First-principles data

[r2SCAN] RbHf2S4 (P21/m): compression modulus = 40 GPa
[r2SCAN] RuOsSi2 (P2_1): modulus of rigidity = 105 GPa, Young's modulus = 273 GPa
[HSE06] CdAl2SiP4 (Pmn2_1): calculated smallest valence-to-conduction band separation at the same k-point = 2.63 eV, calculated E_gap with SO coupling = 2.40 eV
[r2SCAN] Y2WO6 (P2/c): magnetization M = 0.00 μB/atom
[r2SCAN+rVV10] KBaPdTaO6 (Pnnm), neutral O vacancy: vacancy-induced change in total magnetic moment = 0.00 Bohr magnetons
[HSE06] BaMgPF (P4/nmm): E_form = -2.21 eV/atom
[HSE06] SrCa2O3 (I4/mmm): calculated smallest valence-to-conduction band separation at the same k-point = 5.09 eV, calculated E_gap with SO coupling = 5.01 eV
[r2SCAN] Ca2TaRu2 (I4/mmm): magnetization M = 0.00 μB/atom
[r2SCAN] CaAl2SiO6 (C2): E_form = -3.29 eV/atom; vs measured: CaAl2SiO6 (pyroxene, C2/c): formation enthalpy -3293.2 kJ/mol (298 K)
[r2SCAN] SrAgTiTaO6 (R3): magnetization M = 0.00 μB/atom
[HSE06] Be3WN4 (P-43m): atomic volume = 8.9 Å³ per atom
[r2SCAN] Cs2CuBi (Cmcm): crystallographic density Dx = 5.25 g/cm³, cohesive energy Ec = 2.21 eV/atom